HSE06 hybrid DFT gives elpasolite Rb2NaYF6 a calculated electronic band gap of 8.84 eV.